DFT results

Q: What does r²SCAN+rVV10 give for LiAg2SbS4 [Pmn21]?
A: The crystallographic density D$_x$ is 4.27 g/cm³, the energy relative to competing phases is 26 meV/atom and the E$_{coh}$ is 3.30 eV atom⁻¹.

Q: What does r²SCAN+rVV10 give for Li₂AgAlAs₂ [I4̄2d]?
A: The crystallographic density D$_x$ is 4.61 g/cm³, the energy relative to competing phases is -2 meV/atom and the E$_{coh}$ is 3.30 eV atom⁻¹.

Q: What does r²SCAN+rVV10 give for tetragonal HgK$_2$S$_4$Sn [I-42m]?
A: The crystallographic density D$_x$ is 4.35 g/cm³, the energy relative to competing phases is -15 meV/atom and the E$_{coh}$ is 3.20 eV atom⁻¹.

Q: What does DFT-r2SCAN give for PtGaSe [P21/c]?
A: The crystallographic density D$_x$ is 10.14 g/cm³, the energy relative to competing phases is 2 meV/atom and the E$_{coh}$ is 4.32 eV atom⁻¹.